| Crystal | Symmetry | Case | Theory | Remark | Result |
|---|---|---|---|---|---|
| rhombohedral F6PdRu | No. 148 | osmium on the ruthenium site, 1 in 4 | r2SCAN+rVV10 | doubtful: the cells may be in different spin or electronic states, so their differences needn't come from the stated change | ΔE_sub 0.37 eV |
| orthorhombic B4MoNbW2 | No. 38 | gallium on the boron site (site 1 of 3), 1 in 12 | GGA-PBEsol | - | average DOS within approximately ±0.4 eV of the Fermi level 0.391 states/eV per atom |
| tetragonal RuSn2 | No. 140 | iron on the ruthenium site, 25% Fe | LDA | - | average DOS within approximately ±0.4 eV of the Fermi level 0.705 states/eV per atom; DOS spin polarization near EF -22.04 %; net spin magnetic moment per cell 2.195 Bohr magnetons; highest spin magnetic moment among all atomic sites 2.018 Bohr magnetons |
| hexagonal SeTi | No. 187 | tellurium on the selenium site, 1 in 18 | GGA-PBEsol | - | average DOS within approximately ±0.4 eV of the Fermi level 0.370 states/eV per atom |
| rocksalt SY(001) slab | - | 8.2 Å film | HSE | - | average DOS within approximately ±0.2 eV of the Fermi level 0.267 states/eV per atom |
| CdZn5S3Se3 | Cm | Li substituting for Zn (site 3 of 5), 1 in 15 | HSE | - | calculated width of the largest electronic gap close to EF 2.522 eV; calculated HOMO-LUMO energy gap ΔEHL 0.000 eV |
| Ca4Ag3Bi8 | P-4m2 | neutral Ag vacancy (site 3 of 3), 30-atom cell | GGA-PBEsol | - | average DOS within approximately ±0.4 eV of the Fermi level 0.560 states/eV per atom |
| Ti3AuC | Cmcm | N substituting for C, 1 in 6 | MACE-MPA-0 (machine-learned potential) | - | ΔE_sub -1.94 eV |
| Al2BIr6 | - | thin film exposing the (111) face, about 9 Å thick (on the ordered crystal's own axes), with In for the outermost Al | r²SCAN | - | average DOS within approximately ±0.2 eV of the Fermi level 0.816 states/eV per atom |
| trigonal Al4AsSb3(11-20) slab | No. 156 | 10.6 Å film | EV93 | - | E_vac − E_CBM 3.40 eV |
| tetragonal Pt4W(110) slab | No. 87 | 8.8 Å film | PET-MAD-S 1.6 (machine-learned potential) | - | specific surface energy 2.34 J m⁻² |
| tetragonal Co2DySi2 | No. 139 | - | HSE | - | average DOS within approximately ±0.4 eV of the Fermi level 0.249 states/eV per atom; DOS spin polarization near EF -1.03 %; highest spin magnetic moment among all atomic sites 5.046 Bohr magnetons |
| Nb3Se4 | P63/m | Rh substituting for Nb, 1 in 12 | PET-OMat-S (machine-learned potential) | - | ΔE_sub 1.64 eV |
| rhombohedral Al2Fe3W2 | No. 160 | zinc on the iron site (site 1 of 3), 1 in 12 | GGA-PBEsol | - | unit-cell parameter a 4.053 Å; c-axis length 19.73 Å; average bond length at the dopant site (11 nearest neighbors) 2.615 Å; atomic volume change ΔΩ/Ω0 1.444 % |
| orthorhombic Cu3S4Sb | No. 31 | zinc on the copper site (site 1 of 2), 1 in 12 | LDA | - | average DOS within approximately ±0.4 eV of the Fermi level 0.349 states/eV per atom |
| SrMg2Pt | R3m | - | GGA-PBEsol | - | elastic constant C13 23.55 GPa; elastic constant C33 47.54 GPa; elastic constant C44 15.01 GPa; VRH Poisson's ratio 0.328; longitudinal wave velocity of the polycrystalline aggregate 3.411 km s⁻¹; polycrystalline shear wave velocity 1.727 km s⁻¹ |
| triclinic Sc5Se5Te | No. 2 | bromine on the selenium site (site 3 of 3), 1 in 15 | r²SCAN | - | average DOS within approximately ±0.4 eV of the Fermi level 0.497 states/eV per atom |
| trigonal Al5As4GaSb2 | No. 156 | zinc on the aluminum site (site 2 of 5), 1 in 20 | r²SCAN | doubtful: the moment doesn't fit the electron count, so bands are partly filled on this k-mesh | net spin magnetic moment per cell 0.551 Bohr magnetons; highest spin magnetic moment among all atomic sites 0.025 Bohr magnetons |
| monoclinic MgN6Ti5 | No. 12 | tungsten on the titanium site (site 3 of 3), 1 in 15 | r2SCAN+SOC | doubtful: it includes the strain energy of another functional's geometry | ΔE_sub 3.50 eV |
| anticotunnite Mg2Si(010) slab | - | 10.4 Å film | HSE | doubtful: it includes the strain energy of another functional's geometry | specific surface energy 0.98 J m⁻² |
| Ba2Pt6GaGe | R-3m | neutral Ga-on-Pt antisite, 30-atom cell | TM | - | average DOS within approximately ±0.4 eV of the Fermi level 0.410 states/eV per atom |
| NaAg2Cl3 | I4/mmm | Br substituting for Cl (next to 5 Ag and 1 Na), 1 in 15 | MS-PBEl | - | ΔE_sub 0.19 eV |
| monoclinic Al2C4TaTi | No. 12 | - | r²SCAN | - | volume 10.2 Å^3/atom |
| Li2TiN2 | P-3m1 | neutral O interstitial, 45-atom cell | HSE | - | calculated width of the largest electronic gap close to EF 1.486 eV; calculated HOMO-LUMO energy gap ΔEHL 0.000 eV |
| tetragonal AgSe5Sn4(110) slab | No. 87 | 13.0 Å film | HSE | - | calculated band gap 0.00 eV |
| YAgSi | Pnma | (001) surface, 11.9 Å film | PET-MAD-S 1.6 (machine-learned potential) | - | specific surface energy 1.59 J m⁻² |
| cubic Ca6OSn2 | No. 225 | - | DD-RSH-CAM | - | calculated width of the largest electronic gap close to EF 0.584 eV; calculated HOMO-LUMO energy gap ΔEHL 0.584 eV |
| Ir3Rh2Cu2 | Imm2 | - | LDA | - | average DOS within approximately ±0.4 eV of the Fermi level 1.097 states/eV per atom |
| monoclinic AuCaPd | No. 12 | neutral palladium monovacancy, 36-atom cell, from the pure elements | vdW-DF2 | doubtful: it includes the strain energy of another functional's geometry | defect formation enthalpy ΔHf 0.89 eV |
| rhombohedral Ca2Ir3O8 | No. 166 | - | SG4 | - | average DOS within approximately ±0.4 eV of the Fermi level 0.550 states/eV per atom |
| orthorhombic BiO6Sb2Y6 | No. 69 | - | optB88-vdW | - | calculated band gap 0.00 eV |
| monoclinic AlAs3Ga3Sb | No. 8 | - | r²SCAN | - | volume 24.3 Å^3/atom |